Calculated properties

- antiparallel bilayer of ZnBr2 in the CdI2 structure undergoing interlayer sliding from AbC AcB to AbC BaC stacking, sites labeled bottom to top, uppercase for anions and lowercase for cations: DFT-LDA (remark: the same calculation in r2SCAN+rVV10 missed its lab check) shear domain-wall width w from the Frenkel-Kontorova (FK) model 3.42 nm
- a parallel bilayer of WSi2N4 sliding from AbBcBbA BcCaCcB to AbBcBbA CaAbAaC stacking, under a vertical pressure of 2 GPa, sites lettered from the bottom, anions in capitals: rev-vdW-DF2 (remark: the same calculation in r2SCAN+rVV10 missed its lab check) shear domain-wall width w from the Frenkel-Kontorova (FK) model 5.87 nm